Computed values

| Formula | Space group | Functional | E_form of the lowest-energy stoichiometric antisite pair [eV] |
|---|---|---|---|
| Mn5SiB2 | I4/mcm | r2SCAN meta-GGA | 1.58 |
| HgSnS (mercury tin sulfide) | P21/m | r2SCAN+rVV10 | 0.50 |